DFT results

Q: What does ωB97X-D3(BJ) give for gaseous TeCl(SH)⁻ (doublet, anion of: chloro(sulfanyl)tellurium)?
A: The zero-point energy correction is 0.256 eV.

Q: What does ωB97X-D3(BJ) give for gaseous Ru(OMe)2 (name: dimethoxoruthenium)?
A: The zero-point energy correction is 2.238 eV.